DFT results

Task: estimate the HSE06 hybrid DFT result for neutral Zn_Bi in cubic CuZnBi in F-43m (24-atom cell).
Answer: density of electronic states g(E) within roughly 0.4 eV on either side of the Fermi level 0.289 states/eV per atom

Task: estimate the r²SCAN+rVV10 result for neutral H_i in monoclinic MnGe2Cl6 in C2/m (27-atom cell).
Answer: net spin magnetic moment per cell 14 Bohr magnetons and maximum site-projected spin moment 4.502 Bohr magnetons

Task: estimate the HISS result for Al_Si in hexagonal Mn2Ni3Si in P63/mmc (1 in 6).
Answer: density of electronic states g(E) within roughly 0.4 eV on either side of the Fermi level 0.289 states/eV per atom, spin polarisation of the electronic states near the Fermi level 4.33 %, net spin magnetic moment per cell 55.39 Bohr magnetons and maximum site-projected spin moment 4.240 Bohr magnetons

Q: What does HSE06 hybrid DFT give for the (100) surface of ScNb2Si2 in P4/mbm (13.7 Å film)?
A: The density of electronic states g(E) within roughly 0.2 eV on either side of the Fermi level is 0.488 states/eV per atom.

Q: What does r²SCAN+D3(BJ) give for Sb_S (site 1 of 7) in trigonal Ta2Sn2S7Se in P3m1 (1 in 28)?
A: The density of electronic states g(E) within roughly 0.4 eV on either side of the Fermi level is 0.328 states/eV per atom.

Task: estimate the r2SCAN meta-GGA result for Ti4AlAsN2 in P-6m2.
Answer: density of electronic states g(E) within roughly 0.4 eV on either side of the Fermi level 0.423 states/eV per atom

Q: What does DFT (PBEsol) give for a thin (110)-oriented layer of Sr4RhAg2 (about 13 Å thick (on the ordered crystal's own axes), with Na for the outermost Sr)?
A: The density of electronic states g(E) within roughly 0.2 eV on either side of the Fermi level is 0.627 states/eV per atom.

Q: What does DFT (PBEsol) give for a (11-20)-oriented surface of trigonal Ag4CuIn in P3m1 (8.8 Å film) (remark: doubtful)?
A: The density of electronic states g(E) within roughly 0.2 eV on either side of the Fermi level is 0.403 states/eV per atom.

Q: What does OFR2 give for LaRuIrGa2 in I-4m2?
A: The density of electronic states g(E) within roughly 0.2 eV on either side of the Fermi level is 0.415 states/eV per atom.

Task: estimate the BLYP result for B2 RhZn.
Answer: density of electronic states g(E) within roughly 0.2 eV on either side of the Fermi level 0.639 states/eV per atom and average band velocity magnitude at E_F 5.523 10⁵ m/s

Q: What does DFT (PBEsol) give for Ge_Ga (14-fold site) in cubic YRuGa3 in Pm-3m (1 in 18)?
A: The density of electronic states g(E) within roughly 0.4 eV on either side of the Fermi level is 0.394 states/eV per atom.

Q: What does r²SCAN+SOC give for the (100) surface of Ti4MoC4 in I4/m (10.1 Å film)?
A: The density of electronic states g(E) within roughly 0.2 eV on either side of the Fermi level is 0.438 states/eV per atom.

Q: What does HSE06+D3 give for monoclinic C3N2H4I in C2/m?
A: The calculated bandgap energy is 3.86 eV.

Task: estimate the TM result for tetragonal Yb5Au3 in I4/mcm.
Answer: density of electronic states g(E) within roughly 0.4 eV on either side of the Fermi level 0.518 states/eV per atom

Task: estimate the PET-OMat-S (machine-learned potential) result for orthorhombic Y6Ir3CoNi2Zn3 in Imm2.
Answer: transverse sound velocity v_t of the polycrystalline aggregate 1.993 km/s and Debye temperature Θ_D from the average sound velocity 248.0 K

Q: What does r²SCAN+SOC give for neutral V_C (site 4 of 4) in monoclinic HfTi5C3 in C2/m (36-atom cell)?
A: The density of electronic states g(E) within roughly 0.4 eV on either side of the Fermi level is 0.666 states/eV per atom.

Q: What does optB88-vdW give for Al_Ga (site 3 of 4) in hexagonal Ga4SeS3 in P-6m2 (1 in 32) (remark: doubtful: it includes the strain energy of another functional's geometry)?
A: The substitution energy is -0.89 eV.

Task: estimate the HISS+SOC result for a (110)-oriented surface of monoclinic gold in C2/m (9.9 Å film).
Answer: density of electronic states g(E) within roughly 0.4 eV on either side of the Fermi level 0.266 states/eV per atom

Task: estimate the DFT (PBEsol) result for Ag2In2SeTe3 in C2.
Answer: E_form -0.25 eV/atom

Q: What does DFT (PBEsol) give for a (100)-oriented surface of tetragonal Pt3Ni in I4/mmm (3.8 Å film)?
A: The average nearest-neighbor distance is 2.561 Å, the film thickness measured between the outermost atomic centers is 1.828 Å and the shortest interatomic distance d_min is 2.553 Å.

Q: What does r2SCAN meta-GGA give for Cu substituting for Rh in Ru5Rh2Al7 in P2/m (1 in 4)?
A: The lattice constant a is 6.645 Å, the cell parameter along the b axis is 2.996 Å, the cell parameter along the c axis is 9.387 Å, the average bond length at the dopant site (8 nearest neighbors) is 2.636 Å and the atomic volume change ΔΩ/Ω_0 is -0.100 %.

Q: What does SOGGA give for a (010)-oriented surface of triclinic Ba2Sr2Ca3 in P-1 (17.0 Å film) (remark: doubtful: it includes the strain energy of another functional's geometry)?
A: The surface energy γ is 0.48 J/m2.

Task: estimate the r2SCAN meta-GGA result for Ba6NO3F2 in C2/m.
Answer: density of electronic states g(E) within roughly 0.4 eV on either side of the Fermi level 0.193 states/eV per atom

Q: What does DFT (PBEsol) give for Cr_Pt in Cr3Si-type Nb3Pt (1 in 8)?
A: The substitution energy is 1.48 eV.